r2SCAN+rVV10 predicts that Bi8Ge7TcTe20(001) (P1, #1) has a surface energy σ of 0.16 J/m2.
r²SCAN gives Ti3NbAl2C2(0001) (P3m1, #156) a surface energy σ of 2.15 J/m2.